single silicon solute atom on a substitutional site 5.2 Å below the (111) surface of molybdenum
functional: rev-vdW-DF2
vertical offset of Si above the highest atoms of the clean substrate: -5.18 Å
deviation of the silicon atom from the regular lattice position: 0.02 Å
Si–Mo nearest-neighbour distance: 2.66 Å
AIM atomic charge q_Si: -0.43 e
Δr_max (host atoms): 0.06 Å